| formula | symmetry | case | method | remark | result |
|---|---|---|---|---|---|
| Au$_{2}$Ca$_{2}$AsSb | No. 156 | (0001)-plane biaxial strain: +1% | HSE06 | - | density of states within about 0.2 eV of the Fermi energy 0.035 states/eV per atom |
| Bi$_{3}$In$_{2}$Sb | No. 187 | - | SCAN | doubtful: the k-mesh, or the interpolation on it, may be too coarse | density of states within about 0.2 eV of the Fermi energy 0.537 states/eV per atom |
| Sc3TiSn2N2 | P3m1 | - | r2SCAN+SOC | - | density of states within about 0.2 eV of the Fermi energy 0.386 states/eV per atom |
| SrAuGa6 | P4/mmm | - | HSEsol | - | density of states within about 0.2 eV of the Fermi energy 0.218 states/eV per atom |
| Ga$_{2}$Hf$_{3}$ | No. 127 | (001)-plane biaxial strain: +2% | PBEsol | - | density of states within about 0.2 eV of the Fermi energy 0.959 states/eV per atom; mean in-plane stress (negative in compression) 1.118 GPa |
| FeNb$_{5}$ | No. 123 | - | LDA | - | density of states within about 0.2 eV of the Fermi energy 0.955 states/eV per atom; spin polarisation near the Fermi level 4.23 %; largest local spin magnetic moment μ$_{spin}$ 0.799 μB |
| MnLaSiN | No. 129 | uniaxial [001] strain of -1.2% | PBEsol | - | density of states within about 0.2 eV of the Fermi energy 0.416 states/eV per atom; spin polarisation near the Fermi level 20.62 %; largest local spin magnetic moment μ$_{spin}$ 1.470 μB; E$_{MCA}$ (positive: easy axis, negative: easy plane) 0.020 meV/atom; magnetocrystalline anisotropy energy per unit volume (positive values favor an easy axis) 0.211 MJ/m³; m$_{L}$ (most magnetic element) 0.025 μB |
| L21 Co$_{2}$FeGe | - | (110)-plane biaxial strain: -1% | r²SCAN | doubtful: the average over energy may be far from the value at the Fermi level itself, and can even change the other way | density of states within about 0.2 eV of the Fermi energy 0.160 states/eV per atom; average Fermi velocity 9.485 10⁵ m/s; spin polarisation near the Fermi level 86.02 % |
| W$_{2}$TaSe$_{4}$Te$_{2}$ | No. 156 | - | r²SCAN | - | density of states within about 0.2 eV of the Fermi energy 0.521 states/eV per atom |
| UNaO$_{4}$ | No. 166 | (0001)-plane biaxial strain: +1.2% | r2SCAN+SOC | - | density of states within about 0.2 eV of the Fermi energy 0.252 states/eV per atom; elastic strain energy 3.690 meV/atom; mean in-plane stress (negative in compression) 3.591 GPa |
| Cr$_{3}$Ti$_{5}$ | No. 123 | fixed V$_{5}$Cr$_{3}$ cell | r²SCAN | - | density of states within about 0.2 eV of the Fermi energy 1.446 states/eV per atom |
| CsCl-type indium(II) selenide | - | - | LDA | - | density of states within about 0.2 eV of the Fermi energy 0.477 states/eV per atom; average Fermi velocity 6.951 10⁵ m/s |